Calculated properties

| compound | symmetry | method | remark | result |
|---|---|---|---|---|
| TaIrGe | F-43m | mTASK | - | hole effective mass (harmonic mean over directions) 0.607 mₑ |
| Ba₂Bi₂O₂Se₃ | C2/m, monoclinic | r2SCAN | doubtful | electron effective mass 0.38 mₑ |